Simulation summary

With r2SCAN, we obtain for NpCu2K2S4 (C2/m, #12) an energy above hull of 0.0 meV/atom, a cohesive energy of 4.19 eV/atom, a density of 4.73 g/cm³ and a formation energy with spin-orbit coupling of -1.334 eV/atom.

Calculations on Rh2FeMn3As3 (Amm2, #38) with r2SCAN yield a mean Bader charge (Mn) of 0.94 e, a mean Bader charge (Fe) of 0.37 e, a mean Bader charge (Rh) of -0.49 e and a mean Bader charge (As) of -0.73 e.

With r2SCAN, we obtain for CuMg2Sc (Cmcm, #63) a nearest neighbours (Mg–Cu) of 2.67 Å and a nearest neighbours (Sc–Cu) of 2.70 Å.

With r2SCAN, we obtain for Ru2AgKO8 (C2/m, #12) a magnetisation of 0.13 T and a spin polarisation at Fermi level of 100 %.

With HSE06, we obtain for NiAl2Cl8 (C2/c) a sizes of the largest moments within atomic spheres (Ni) of 1.69 μB.

With r2SCAN, we obtain for K2Zn(NH2)4 (P-1) a field gradient Vzz (Zn) of -1.65 ×10²¹ V/m², a field gradient's asymmetry (Zn) of 0.36, a quadrupole coupling size (Zn) of 4.88 MHz and a highest NQR line (Zn) of 1.43 MHz.

Calculations on BiSn3Au4 (Cmmm, #65) with r2SCAN yield a permittivity at 633 nm (ε1) of -26 and a permittivity at 633 nm (ε2) of 22.

Calculations on Nb2PaRbO8 (P-3m1, #164) with r2SCAN yield a hole mass (in the ab plane) of 6.0 m_e and a hole mass (along c) of 2.2 m_e.